r²SCAN gives an O atom (bonded to 2 In, 1 Ga and 1 Zn at 1.89 to 2.19 Å) in amorphous InGaZnO4 of low density (4.75 g/cm³) (defect-free, quenched sample 3) (remark: such values missed their lab check; a learned potential made the glass) a ¹⁷O NMR quadrupolar coupling parameter C_Q of -2.96 MHz and a quadrupolar asymmetry parameter ηQ of 0.56.

HSE06 on r2SCAN geometries gives an O atom (bonded to 2 In and 1 Ga; 2.77 Å from the defect) at an O vacancy holding one H (charge +1; as H on metal; the missing O was bonded to 3 In; nearest metals In at 1.8 Å, In at 2.2 Å, In at 2.3 Å, In at 3.2 Å and In at 3.6 Å) in In-Ga-Zn oxide (amorphous, 10:1:1 metal atomic ratio) (remark: such values missed their lab check; a learned potential made the glass) a ¹⁷O NMR quadrupolar coupling parameter C_Q of 5.91 MHz.

LAK on r2SCAN geometries predicts that an O atom (bonded to 2 In and 2 Zn; 3.44 Å from the defect) at an O vacancy holding one H (charge -1; as H on metal; the missing O was bonded to 2 In and 2 Zn; nearest metals In at 1.7 Å, Zn at 1.9 Å, Zn at 2.0 Å, Zn at 2.6 Å and Zn at 3.3 Å) in amorphous In-Ga-Zn oxide (In:Ga:Zn = 1:1:2) (remark: such values missed their lab check; a learned potential made the glass; it may ionize in a larger cell; metals trap two of the electrons, and in HSE06 such forms are almost never as stable as charge +1; includes a lasting rearrangement of the glass) has a ¹⁷O NMR quadrupolar coupling parameter C_Q of 2.75 MHz.

HSE06 on r2SCAN geometries gives an O atom (bonded to 2 In and 2 Zn; 3.31 Å from the defect) at an O vacancy holding two H (charge 0; as two H on metals; the missing O was bonded to 2 In and 1 Zn; nearest metals In at 2.1 Å, In at 2.1 Å, Zn at 2.2 Å, In at 3.2 Å and Zn at 3.2 Å) in In-Ga-Zn oxide (amorphous, 5:1:3 metal atomic ratio) (remark: such values missed their lab check; a learned potential made the glass; the sign means little, as η is near 1) a ¹⁷O NMR quadrupolar coupling parameter C_Q of 2.34 MHz.